Formula; System; Theory; Remark; Result
AlN; substitutional nickel on the aluminum site, charge +1, spin 1, about C3v symmetry, nucleus: N with 1 Ni at 1.93 Å and 3 Al at 1.94 Å, 1.93 Å from the atom with the most spin; PBEsol on HSE06 geometries; may be spin-contaminated; "isotropic hyperfine parameter A_iso of ¹⁴N 1.71 MHz; ¹⁴N dipolar HFCC A_dip (A∥ = A_iso + 2A_dip) -1.56 MHz; e²Qq/h (¹⁴N) 4.26 MHz; N↑ − N↓ in the atom's Voronoi cell 0.009 electrons"
GaN; substitutional gold on the gallium site, charge -1, spin 1/2, about C3v symmetry, nucleus: N with 3 Ga at 1.92 Å and 1 Au at 2.15 Å, 2.15 Å from the atom with the most spin; DFT-HSE06; -; "isotropic hyperfine parameter A_iso of ¹⁴N 33.2 MHz; ¹⁴N dipolar HFCC A_dip (A∥ = A_iso + 2A_dip) 15.9 MHz; e²Qq/h (¹⁴N) 2.12 MHz; η_EFG 0.00; N↑ − N↓ in the atom's Voronoi cell 0.316 electrons; spin-up minus spin-down s occupation in the atom's PAW sphere 0.015 electrons"